DFT results

Compound	Space group	Theory	Result
Mg-Ni-Ga compound MgNi2Ga	P4/mmm	DFT (r2SCAN)	spectral position of the reflectivity minimum 420 nm; dip reflectivity R_dip 36 %
magnesium zinc vanadium oxide (Mg6ZnVO8)	P4/mmm	DFT (r2SCAN)	antiferromagnetic-to-paramagnetic transition temperature 122 K; T_MFA 297 K; Weiss temperature -296 K; spin-wave bandwidth 52 meV; spin-wave velocity along the fastest direction 24 km/s
Sc-Pt-Cu compound ScPt2Cu	P4/mmm	DFT (r2SCAN)	scandium 3d occupation number per atom 1.9; scandium 3d band centre (filled states only, Fermi level at zero) -3.75 eV; platinum 5d occupation number per atom 9.0; platinum 5d band centre (filled states only, Fermi level at zero) -3.96 eV; copper 3d occupation number per atom 9.7; copper 3d band centre (filled states only, Fermi level at zero) -3.22 eV
C4H5N	Pnma	hybrid DFT (HSE06)	computed VBM–CBM gap 5.2 eV
Ag-Au compound Ag4Au3	Immm	DFT (r2SCAN)	stiffness coefficient c44 41.3 GPa; stiffness coefficient c55 15.9 GPa; stiffness coefficient c66 40.5 GPa
TiH2Te2	C2/m	r²SCAN+rVV10	absolute value of eQV_zz/h at the hydrogen nucleus 0.222 MHz; H NQR frequency ν_NQR (highest line) 0.167 MHz; electric field gradient (EFG) Vzz at tellurium nuclei -15.1 ×10²¹ V/m²; quadrupole asymmetry parameter for tellurium 0.01
C15H6F4INO	P2_1	r²SCAN+rVV10	carbon 2p occupation number per atom 2.5; DOS-weighted average of E − E_VBM over occupied C 2p states -5.17 eV; hydrogen 1s occupation number per atom 0.7; DOS-weighted average of E − E_VBM over occupied H 1s states -5.75 eV; oxygen 2p occupation number per atom 4.1; DOS-weighted average of E − E_VBM over occupied O 2p states -5.49 eV
C6H4Cl2	P2_1/c	r²SCAN+rVV10	computed smallest valence-to-conduction band separation at the same k-point 4.20 eV
C15H12Ag2N4O6S	P-1	r²SCAN+rVV10	nitrogen 2p occupation number per atom 2.7; DOS-weighted average of E − E_VBM over occupied N 2p states -6.20 eV; hydrogen 1s occupation number per atom 0.7; DOS-weighted average of E − E_VBM over occupied H 1s states -6.25 eV; sulfur 3p occupation number per atom 3.9; DOS-weighted average of E − E_VBM over occupied S 3p states -4.21 eV
C16H4N2S2F6	P-1	r²SCAN+rVV10	computed smallest valence-to-conduction band separation at the same k-point 2.42 eV
NdSmO2Se	P3m1	r²SCAN shifted to the HSE06 gap	refractive index n (λ → ∞) 2.26; high-frequency dielectric constant 5.09; RI at 589 nm 2.33; long-wavelength Δn 0.035; Δn(589 nm) 0.035; Vd 22
rubidium calcium neptunium sulfide (Rb3Ca2NpS6)	C2/m	r²SCAN+rVV10	effective density of states in the valence band at 300 K 2.5e+20 cm^-3; ΔE to next VB (same spin) 0.07 eV; ΔE to VB top of opposite spin 0.61 eV